{"formula": "B2NP", "sg": "I-42d", "case": "(001) plane strained biaxially by -1.2%", "xc": "GFN1-xTB (tight binding)", "atomic volume [A^3/atom]": 8.5}
{"formula": "MgHgZn2Te4", "sg": "P-4m2", "case": "on the lattice of CdHgZn2Te4", "xc": "DD-r2SCANH", "computed lowest direct bandgap [eV]": 1.813}
{"formula": "YAgSSe", "sg": "Cmm2", "xc": "r²SCAN", "computed lowest direct bandgap [eV]": 1.328}
{"formula": "chalcopyrite CuInS2", "case": "(001) plane strained biaxially by +3%", "xc": "r²SCAN", "a [Å]": 5.687, "unit-cell edge length c [Å]": 10.68, "mass per unit volume [g/cm³]": 4.661, "average nearest-neighbor distance [Å]": 2.373, "shortest center-to-vertex distance in the In coordination polyhedron [Å]": 2.504, "d_max from In to its first coordination shell [Å]": 2.504, "experimental value": "unstrained CuInS2 (chalcopyrite, I-42d): a = 5.528, c = 11.08 Å (298 K), density = 4.75 g/cm³"}
{"formula": "Ga3PSb2", "sg": "P3m1", "xc": "SCAN", "mean density of states in a window of roughly ±0.2 eV centred on EF [states/eV per atom]": 0.039}
{"formula": "GaAsO4", "sg": "Cmmm", "xc": "MS2", "computed VBM–CBM gap [eV]": 1.20}
{"formula": "In2MnZnF6", "sg": "Fm-3m", "xc": "LDA+U", "remark": "without LO-TO splitting", "highest phonon wavenumber at q = 0 (without LO–TO splitting) [1/cm]": 509}
{"formula": "ordered Ga0.5Al0.5Sb", "sg": "I-42d", "xc": "HSE06", "computed VBM–CBM gap [eV]": 1.40}
{"formula": "CaAuZn2Sn", "sg": "Fmm2", "xc": "r²SCAN", "mean density of states in a window of roughly ±0.4 eV centred on EF [states/eV per atom]": 0.394}
{"formula": "GaAl5N5As", "sg": "Cm", "xc": "r²SCAN", "average distance from the N site to its 4 nearest neighbors [Å]": 1.944}
{"formula": "Ag3Ga", "sg": "Pm-3m", "xc": "LDA", "softest optical mode frequency at q = 0 (negative if unstable) [1/cm]": 95.24}
{"formula": "Na2CuSnCl6", "sg": "R3", "xc": "PBEsol", "remark": "without LO-TO splitting", "highest phonon wavenumber at q = 0 (without LO–TO splitting) [1/cm]": 236}
{"formula": "ordered YSn0.25Ge0.75", "sg": "Cm", "xc": "MACE-MPA-0 (machine-learned potential)", "polycrystalline shear wave velocity [km s⁻¹]": 2.844, "elastic Debye temperature θD [K]": 324.3}
{"formula": "Hg3Ga3Te2SeI3", "sg": "P31m", "xc": "PBEsol+D4", "atomic volume [A^3/atom]": 30.2}
{"formula": "ordered CaCuAs0.5Sb0.5", "sg": "P-6m2", "xc": "r²SCAN", "remark": "without LO-TO splitting", "highest phonon wavenumber at q = 0 (without LO–TO splitting) [1/cm]": 238}
{"formula": "In2C3N6", "sg": "C2/m", "case": "in the Y2C3N6 lattice", "xc": "HSE06", "computed lowest direct bandgap [eV]": 1.666}
{"formula": "Ba2RuAlO6", "sg": "Fm-3m", "xc": "PBEsol+DMFT", "remark": "not the ground state", "largest paramagnetic-state d-shell local moment at long times [μB]": 2.298, "highest instantaneous on-site magnetic moment of the d electrons [μB]": 2.624}
{"formula": "Al4GaP3Se3", "sg": "Pmm2", "xc": "PBEsol", "remark": "without LO-TO splitting", "highest phonon wavenumber at q = 0 (without LO–TO splitting) [1/cm]": 452}
{"formula": "AgAlSnTe4", "sg": "I-4", "xc": "PET-OMat-S+D3(BJ) (machine-learned potential)", "remark": "doubtful", "lattice thermal conductivity (κxx + κyy + κzz)/3 at 300 K [W/mK]": 1.501, "lattice thermal conductivity perpendicular to the c axis at 300 K [W/mK]": 1.456, "phonon thermal conductivity along the c-axis at 300 K [W/mK]": 1.591, "average lattice thermal conductivity of the isotopically pure crystal at 300 K [W/mK]": 1.514}
{"formula": "BaNiO3", "sg": "P6_3mc", "case": "+3% strain along the [11-20] axis, no transverse cell relaxation", "xc": "HSE06", "computed lowest direct bandgap [eV]": 3.258}
{"formula": "Ti2Ni", "sg": "I4/mmm", "case": "-1.2% biaxial strain in the (001) plane", "xc": "LDA", "computed VBM–CBM gap [eV]": 0.00}
{"formula": "Cu2ZnSnSeTe3", "sg": "Cm", "case": "(001) in-plane biaxial strain of +3%, no out-of-plane cell relaxation", "xc": "HSEsol", "remark": "doubtful", "computed lowest direct bandgap [eV]": 0.441}
{"formula": "V4Ga2CN", "sg": "P-3m1", "xc": "PBEsol", "Hill shear modulus [GPa]": 126.8, "Hill-averaged Young's modulus [GPa]": 312.2, "second-order elastic constant C11 [GPa]": 339.8, "second-order elastic constant C12 [GPa]": 82.15, "second-order elastic constant C13 [GPa]": 143.2, "second-order elastic constant C33 [GPa]": 329.6}
{"formula": "BiSbO4", "sg": "I41/a", "xc": "vdW-DF2", "ΔHf [eV/atom]": -1.31}